Computed values

LAK + Boltzmann transport with a constant mean free path predicts that orthorhombic In2 Ir1 [Fddd] (r2SCAN structure, axes a < b < c) (remark: not checked against measurements) has a transverse ordinary magnetoresistance Δρ/ρ_0 (three-axis mean, B × mean free path = 100 T·nm) of 3.6 %, a transverse ordinary magnetoresistance Δρ/ρ_0 (three-axis mean, B × mean free path = 1000 T·nm) of 80 %, a longitudinal orbital magnetoresistance Δρ/ρ at Bℓ = 100 T nm, averaged over three axes of 1.8 % and a longitudinal orbital magnetoresistance Δρ/ρ at Bℓ = 1000 T nm, averaged over three axes of 31 %.
r²SCAN with HSE06 band edges + a hydrogenic model with r²SCAN's band mass gives P on Ti's site in tetragonal BaTiO3 [P4mm] (in the growth that favours it most, with chemical potentials relative to the elements of -0.32 eV for P and -2.32 eV for Ti) (remark: the perfect host is probably unstable at 0 K; not checked against measurements) a formation energy at the VBM for charge state 0 of 2.48 eV.
LAK ΔSCF on r²SCAN geometries gives an In atom (neighbours O at 2.07, 2.23, 2.23, 2.23 and 2.25 Å; H at 1.87 Å; nearest metal Ga at 3.02 Å; 1.87 Å from the defect) at interstitial H (charge -1; as H on metal; nearest metals Ga at 1.9 Å, In at 1.9 Å, Ga at 3.2 Å, Ga at 3.2 Å and Ga at 3.4 Å) in am-InGaZnO4 (remark: not checked against measurements; a learned potential made the glass; usually not the lowest form at this charge; includes a lasting rearrangement of the glass; without the cell's charged background, about 0.2 eV higher per unit of positive charge) an In 3d BE shift vs. mean In BE of the defect-free film of -0.07 eV.
r²SCAN on r²SCAN+rVV10 geometries gives a surface Al atom (bonded to 3 O and H; 0.4 Å above the adsorbate-free surface's top heavy atom) beside intact adsorbed SiH2I2 on bare α-Al2O3(0001) (coverage 0.73 per nm²) (remark: at best metastable, as a reacted form is lower) an initial-state Bader charge of Al (no core hole) of 2.44 e and a Bader charge on core-ionised Al, counting the hole's positive charge of 2.79 e.
B3LYP-D4/C-PCM with no outer waters gives the aqueous [Sb(C2O4)(OH)(H2O)] complex (distorted seesaw, singlet, ligand bound by 2 carboxyl O; ligand, in any protonation state: oxalate) a min. Sb–O bond length (ligand carboxyl O) of 2.111 angstrom, a maximum Sb–O(carboxyl) bond distance of 2.161 angstrom, a Sb–O distance to the hydroxido ligand of 1.992 angstrom and a bond length R(Sb–OH₂) of 2.412 angstrom.
transition-state theory on optB88-vdW//r²SCAN+rVV10 (no better than guessing on published processes) predicts that the initial uptake of HfCl4 after the inhibitor (dimethylamino)trimethylsilane (100 Pa; a layer with a one-molecule gap in each cell wherever it stays) on bare Cu(111) versus amorphous Si2N2O with 1.7 NH2, 3.4 OH and 3.4 NH per nm² (precursor at 10 Pa) (remark: r2SCAN+rVV10 missed its lab check on sticking probabilities; first steps on ideal surfaces, not a film's selectivity; one patch of a glass that a learned potential made; the limits are for a further step that takes 1 s or no time; the slab has a lower form; this approach missed its lab check on selectivity) has a lower limit of log_10[R_uptake(Cu(111))/R_uptake(Si2N2O)] at 150 °C of -7.9, a lower limit of log_10[R_uptake(Cu(111))/R_uptake(Si2N2O)] at 250 °C of -8.9, a lower limit of log_10[R_uptake(Cu(111))/R_uptake(Si2N2O)] at 350 °C of -9.4, an upper bound of log_10(r_Cu(111)/r_Si2N2O), r = uptake rate, at 150 °C of 0.1, an upper bound of log_10(r_Cu(111)/r_Si2N2O), r = uptake rate, at 250 °C of 0.7 and an upper bound of log_10(r_Cu(111)/r_Si2N2O), r = uptake rate, at 350 °C of 1.2.
DFT-HSE06 gives orthorhombic Ag1 Sr1 [Pnma] (r2SCAN structure, axes b < c < a) a Fermi velocity averaged over the Fermi surface of 6.15 ×10⁵ m/s.
r²SCAN+rVV10 predicts that the bare (111) facet of bixbyite-structured Y2O3 (1.94 nm² cell) has a highest occupied energy level of the slab with respect to vacuum of -5.70 eV and a slab E_C relative to the vacuum level of -2.19 eV.
DFT-PBEsol gives Mo(110) with a top layer of composition Mo0.75Ni0.25 (remark: the added element's arrangement is assumed) a work function φ of 4.51 eV.
DFT-PBEsol predicts that RP-structured Sr4Ti3O10 ((001) film at -0.5% biaxial strain, space group Cmce, the ideal Ruddlesden-Popper cell's axes a ≤ b) (remark: the same calculation in r2SCAN+rVV10 missed its lab check; r2SCAN+rVV10 missed a lab check of how strain shifts anatase's soft mode) has a soft phonon frequency for polarization along a of 66 1/cm, a soft-mode frequency along the b axis of 66 1/cm, a frequency of the soft mode polarized along c of 178 1/cm, a relative weight of the soft mode in the phonon part of the permittivity (E ∥ a) of 0.29, a fraction of the b-axis ionic permittivity due to the soft mode of 0.29 and a c-axis soft-mode contribution normalized to the c-axis ionic dielectric constant of 0.32.
optB88-vdW on rev-vdW-DF2 geometries predicts that an ordered monolayer of the thiol C18H38S (R-SH → RS* + H*, R = octadecyl, H* on a surface anion) on bare rutile SnO2(110) (3.11 molecules per nm², 2 per cell) (remark: not checked against measurements; sensitive to the slab's thickness) has a reaction energy per molecule relative to the uncoated surface and gas-phase molecules (negative = favorable) of -3.93 eV.
one-shot HSE06 on r²SCAN+rVV10 orbitals and geometries gives a free-standing (100) film of 6 cation layers cut from polar orthorhombic (Pca21) Hf0.5Zr0.5O2 (polar axis c, Hf and Zr in alternate planes, with 1 × (O replaced by NH) on each face per 26 Å² cell) (remark: this method missed its lab check; sensitive to the arrangement of H; the k-mesh can miss a band edge) an IE from the bulk valence band edge (P⁺ face) of 7.47 eV and a bulk-referenced ionization potential of the negatively polarized surface of 7.69 eV.